First-principles data

RuWV4(1 0 0) surface (space group Cmmm, #65), film 4.2 angstroms in thickness by r²SCAN → surface energy 3.06 J/m²
Cd4MgS3Se2(11-20) surface (space group R3m, #160), film 8.3 angstroms in thickness by PET-MAD-S 1.6 (machine-learned potential) → surface energy 0.43 J/m²
La2InGa (space group Fm-3m), (110) surface, 13.5 Å film by rev-vdW-DF2 (remark: doubtful: it includes the strain energy of another functional's geometry) → surface energy 0.98 J/m²
YSrSe2F(1 0 0) surface (space group P4/nmm, #129), film 8.1 angstroms in thickness by HSE06 → surface energy 0.61 J/m²
ZnAg2Mg(1 1 0) surface (space group Fm-3m, #225), film 4.5 angstroms in thickness by PBEsol → surface energy 0.95 J/m²
Ni2Pt6Nb(0 0 1) surface (space group C2/m, #12), film 11.5 angstroms in thickness by r²SCAN → surface energy 2.09 J/m²
CoIr(10-10) surface (space group P-3m1, #164), film 9.2 angstroms in thickness by LDA (remark: doubtful: it includes the strain energy of another functional's geometry) → surface energy 3.27 J/m²
Ga5Au2(0 0 1) surface (space group C2/c, #15), film 9.8 angstroms in thickness by HSE06 (remark: doubtful: it includes the strain energy of another functional's geometry) → surface energy 0.53 J/m²
VNiO4(0 0 1) surface (space group C2/m, #12), film 12.0 angstroms in thickness by HSE06 (remark: doubtful: it includes the strain energy of another functional's geometry) → surface energy 0.19 J/m²
Li2InSbSe4 (space group I-4m2), (100) surface, 13.9 Å film by PET-MAD-S 1.6 (machine-learned potential) → surface energy 0.25 J/m²
Al3IrCa3Si2(10-10) surface (space group P-62m, #189), film 5.9 angstroms in thickness by PET-OMAD-S (machine-learned potential) → surface energy 1.16 J/m²
CuPdZrMg(1 1 0) surface (space group F-43m, #216), film 13.6 angstroms in thickness by PBEsol → surface energy 1.52 J/m²
TiMn2S4(0 1 0) surface (space group C2/m, #12), film 4.9 angstroms in thickness by r²SCAN (remark: doubtful) → surface energy 0.65 J/m²
Zr3NO(0001) surface (space group R-3, #148), film 5.2 angstroms in thickness by HISS (remark: doubtful: it includes the strain energy of another functional's geometry) → surface energy 1.84 J/m²
Co2CuSrF8(0 1 0) surface (space group Cmmm, #65), film 10.8 angstroms in thickness by r²SCAN → surface energy 0.40 J/m²
YPdAs (space group Pnma), (100) surface, 13.9 Å film by PBEsol → surface energy 1.55 J/m²